DFT results

Compound & Space group & Theory & Formation enthalpy [eV/atom] \\
\hline
LaNiAg & Pnma & r2SCAN meta-GGA & -0.24 \\
Sc$_{2}$SnN & P6$_{3}$/mmc & r2SCAN meta-GGA & -1.41 \\